The (100) facet of tetragonal ordered BeSn0.5Ge0.5P2 (space group I-4) (d_slab = 5.3 Å) was studied in DFT-PBEsol (remark: doubtful: the cells may differ in a second way, such as a distortion that only some of them made, so their differences needn't come from the stated change), where its ionization energy equals 4.86 eV.